Q: What does SevenNet-0 (machine-learned potential) give for a neutral As vacancy in ZrAs (space group Fm-3m) (32-atom cell, Zr-rich)?
A: The energy of formation is 0.70 eV.

Task: estimate the DFT-PBE result for a neutral O interstitial in wurtzite AlN (space group P63mc) (36-atom cell, N-rich) (remark: doubtful: it includes the strain energy of another functional's geometry).
Answer: energy of formation 1.76 eV

Q: What does DFT-PBE give for a neutral native germanium interstitial (Ge_{i}) in monoclinic ordered Ge0.5Si2.5N4 (space group Pm) (relative to the pure elements, supercell of 28 atoms)?
A: The energy of formation is 5.73 eV.

Q: What does PET-OMat-S (machine-learned potential) give for a neutral tin-on-silicon antisite defect (Sn_{Si}) (next to 1 Si and 3 Sn) in trigonal C1 Si4 Sn1 (space group P3m1) (-1.6% biaxial epitaxial strain on (0001) (ordered-phase indexing), 24-atom simulation cell, elemental phases as reference)?
A: The energy of formation is 0.70 eV.

Q: What does DFT-PBE give for a neutral vacancy on the arsenic sublattice (V_{As}) (site 3 of 5) in monoclinic ordered In0.8Al0.2As (space group Cm) (relative to the pure elements, supercell of 30 atoms)?
A: The energy of formation is 2.18 eV.

Q: What does revPBE+D3(BJ) give for a neutral As vacancy in NiAs-type AlAs (space group P63/mmc) (72-atom cell, As-rich) (remark: doubtful: it includes the strain energy of another functional's geometry)?
A: The energy of formation is 2.16 eV.

Task: estimate the PBE+D3(BJ) result for a neutral vacancy on the tellurium sublattice (V_{Te}) (3-fold site) in α-Sb2Te3 (+2% biaxial (0001) strain, 35-atom supercell, Te-rich conditions).
Answer: energy of formation 1.73 eV

Task: estimate the PET-OMat-S (machine-learned potential) result for a neutral vacancy on the niobium sublattice (V_{Nb}) in orthorhombic Nb1 P1 S1 (space group Immm) (relative to the pure elements, supercell of 30 atoms).
Answer: energy of formation 3.11 eV

Task: estimate the DFT-PBEsol result for a neutral indium-on-gallium antisite defect (In_{Ga}) (site 1 of 3) in triclinic ordered In0.5Ga0.5As (space group P1) (relative to the pure elements, supercell of 24 atoms).
Answer: energy of formation 0.16 eV

Q: What does revTPSS give for a neutral Cu vacancy in CuNi2O4 (space group Fd-3m) (28-atom cell, from the pure elements) (remark: doubtful: it includes the strain energy of another functional's geometry)?
A: The energy of formation is 1.18 eV.

Task: estimate the DFT (LDA) result for a neutral vacancy on the lead sublattice (V_{Pb}) (site 2 of 5) in triclinic Pb5 S4 Se2 Sn1 (space group P1) (relative to the pure elements, supercell of 36 atoms) (remark: doubtful: it includes the strain energy of another functional's geometry).
Answer: energy of formation 1.93 eV

Q: What does MACE-MPA-0+D3(BJ) (machine-learned potential) give for a neutral Li interstitial in CdZnS2 (space group P3m1) (36-atom cell, from the pure elements)?
A: The energy of formation is -1.05 eV.

Q: What does DFT-PBEsol give for a neutral vacancy on the iron sublattice (V_{Fe}) (next to 8 Fe) in cubic Mn3Fe5 intermetallic (space group Im-3m) (Fe-rich environment, 32 atoms per supercell)?
A: The energy of formation is 2.68 eV.

Q: What does DFT (LDA) give for a neutral Ti vacancy in rock-salt TiN (space group Fm-3m) (32-atom cell, N-rich) (remark: doubtful: it includes the strain energy of another functional's geometry)?
A: The energy of formation is -0.21 eV.

Q: What does SevenNet-0 (machine-learned potential) give for a neutral hydrogen interstitial defect (H_{i}) in trigonal indium gallium nitride In2GaN3 (space group P3m1) (relative to the pure elements, supercell of 36 atoms)?
A: The energy of formation is 0.27 eV.

Q: What does r2SCAN+rVV10 give for a neutral native oxygen interstitial (O_{i}) in tetragonal barium strontium titanium oxide BaSr2Ti3O9 (space group P4/mmm) (relative to the pure elements, supercell of 30 atoms) (remark: doubtful: it includes the strain energy of another functional's geometry)?
A: The energy of formation is 4.66 eV.